DFT results

Compound & Space group & System & Theory & Remark & Result \\
\hline
ZnAu & P4/mmm & constrained to the TaAu lattice & WC & - & density of states within about 0.2 eV of the Fermi level 0.310 states/eV per atom; mean Fermi velocity 11.49 10⁵ m/s \\
HfFeAl₅ & P4/mmm & pressure: 5 GPa & SCAN & - & density of states within about 0.2 eV of the Fermi level 0.367 states/eV per atom \\
Os₄Al & I4/m & constrained to the Fe₄Al lattice & DFT-PBEsol & doubtful & density of states within about 0.2 eV of the Fermi level 0.650 states/eV per atom \\
Zr₂In₂C & R3̄m & - & r2SCAN+SOC & - & density of states within about 0.2 eV of the Fermi level 0.396 states/eV per atom \\
PtAu₂AgIn₂ & R3m & pressure: 4.5 GPa & DFT-PBEsol & - & density of states within about 0.2 eV of the Fermi level 0.379 states/eV per atom \\
AuAgIn₂ & P3m1 & pressure: 4 GPa & TPSS & - & density of states within about 0.2 eV of the Fermi level 0.331 states/eV per atom \\
ε-tricobalt nitride & - & AFM, alternating (0001) planes & DFT-PBEsol & - & density of states within about 0.2 eV of the Fermi level 1.499 states/eV per atom; largest spin moment on one atom 0.668 μB; energy relative to the ferromagnetic start 22.50 meV per Co atom \\
Hf₂Ti₂MoIr₃ & I4̄m2 & ε_biax = -0.5% in the (001) plane & SCAN+rVV10 & doubtful: the average over energy may be far from the value at the Fermi level itself, and can even change the other way & density of states within about 0.2 eV of the Fermi level 0.451 states/eV per atom \\
HgPb₃S₃Se & Pmmm & - & DFT (LDA) & - & density of states within about 0.2 eV of the Fermi level 0.072 states/eV per atom \\
V2GaC & P63/mmc & -1.2% biaxial strain in the (10-10) plane & DFT-r2SCAN & - & density of states within about 0.2 eV of the Fermi level 0.557 states/eV per atom; energy relative to the unstrained cell 4.501 meV/atom; mean in-plane stress, positive in tension -5.107 GPa \\
Fe₂Ni₇ & P6̄2m & +2.4% (101̄0) biaxial strain, out-of-plane dimension fixed & DFT-PBEsol & - & density of states within about 0.2 eV of the Fermi level 0.972 states/eV per atom; spin polarisation near the Fermi level -64.92 %; largest spin moment on one atom 2.704 μB; energy relative to the unstrained cell 17.16 meV/atom; mean in-plane stress, positive in tension 10.29 GPa \\
ZrNbCoSi₂ & I4̄m2 & - & PBEsol+SOC & - & density of states within about 0.2 eV of the Fermi level 0.739 states/eV per atom; largest spin moment on one atom 1.070 μB; largest orbital moment on one atom, in size 0.037 μB \\
Pt₃NiGe₄ & Pm & - & DFT-PBEsol & - & density of states within about 0.2 eV of the Fermi level 0.303 states/eV per atom; shear modulus (Hill average) 63.78 GPa; Young's modulus (Hill average) 169.2 GPa; Poisson's ratio (Hill average) 0.327; longitudinal speed of sound in a polycrystal 4.444 km/s; transverse speed of sound in a polycrystal 2.254 km/s \\
NbPd & P2/m & - & DFT-PBEsol & - & density of states within about 0.2 eV of the Fermi level 0.708 states/eV per atom \\
TiPd3 & Pmmn & - & WC & - & density of states within about 0.2 eV of the Fermi level 0.495 states/eV per atom \\
Pd₅Cu₃ & P4/mmm & - & DFT (LDA) & - & density of states within about 0.2 eV of the Fermi level 1.153 states/eV per atom \\
Ni₂CuZn & Fm3̄m & - & DFT (LDA) & - & density of states within about 0.2 eV of the Fermi level 0.266 states/eV per atom; mean Fermi velocity 6.284 10⁵ m/s \\
ZrSn2Se6 & P-31m & - & rev-vdW-DF2 & - & density of states within about 0.2 eV of the Fermi level 0.290 states/eV per atom \\
Ni₃Au₄ & I4/mmm & +2.4% uniaxial deformation along [100] & DFT-r2SCAN & - & density of states within about 0.2 eV of the Fermi level 0.753 states/eV per atom; spin polarisation near the Fermi level -30.25 %; largest spin moment on one atom 0.642 μB \\
CdHg₅ & P6̄2m & - & DFT-PBEsol & - & density of states within about 0.2 eV of the Fermi level 0.328 states/eV per atom \\
V2CSb & P63/mmc & - & DFT-HSE06 & - & density of states within about 0.2 eV of the Fermi level 0.593 states/eV per atom \\
PtPd₂Al & Fmmm & +2% uniaxial deformation along [100] & DFT-HSE06 & - & density of states within about 0.2 eV of the Fermi level 0.333 states/eV per atom \\
FePt₅ & C2/m & ε_biax = -2% in the (100) plane & DFT-PBEsol & - & density of states within about 0.2 eV of the Fermi level 0.991 states/eV per atom; spin polarisation near the Fermi level -10.61 %; largest spin moment on one atom 3.102 μB; energy relative to the unstrained cell 12.73 meV/atom; mean in-plane stress, positive in tension -7.487 GPa \\
NbFe₂Si & Fm3̄m & - & vdW-DF2 & - & density of states within about 0.2 eV of the Fermi level 0.781 states/eV per atom; mean Fermi velocity 1.506 10⁵ m/s; spin polarisation near the Fermi level 96.18 %; largest spin moment on one atom 0.607 μB \\
TaMoRuCo4Rh & Amm2 & +3% uniaxial strain along [100] & MS-PBEl & - & density of states within about 0.2 eV of the Fermi level 0.704 states/eV per atom \\
marcasite rhodium pernitride & - & -0.8% uniaxial deformation along [010] & DFT (LDA) & - & density of states within about 0.2 eV of the Fermi level 0.547 states/eV per atom \\
Pt₄SiGe₃ & R3m & constrained to the Sn₄SiGe₃ lattice & SCAN & doubtful: a control may not isolate what it is meant to, or may not be quite as described & density of states within about 0.2 eV of the Fermi level 0.273 states/eV per atom \\
Al4Sb3Se & Cmmm & on the lattice of Sc4Sb3Se & DFT-r2SCAN & - & density of states within about 0.2 eV of the Fermi level 0.434 states/eV per atom \\
Pt2Si3 & P63/mmc & -0.5% uniaxial strain along [11-20] & DFT-r2SCAN & - & density of states within about 0.2 eV of the Fermi level 0.252 states/eV per atom; energy relative to the unstrained cell 0.101 meV/atom; uniaxial stress, positive in tension -0.499 GPa \\
NbWMn₂ & Fm3̄m & - & DFT (LDA) & - & density of states within about 0.2 eV of the Fermi level 1.148 states/eV per atom; mean Fermi velocity 2.596 10⁵ m/s \\
B2 PdIn & - & ε_biax = +2.4% in the (110) plane & DFT-HSE06 & - & density of states within about 0.2 eV of the Fermi level 0.257 states/eV per atom; mean Fermi velocity 13.90 10⁵ m/s \\
CSi₇ & P4̄m2 & - & GFN1-xTB (tight binding) & - & density of states within about 0.2 eV of the Fermi level 0.041 states/eV per atom \\